## Zr [P63/mmc], in shear on (0001) along [2-1-10], other stresses relaxed
GGA-PBEsol results
τ_true(γ = 15.2%): 2.37 GPa
τ_true(γ = 17.5%): 2.32 GPa
τ_true(γ = 21%): 2.00 GPa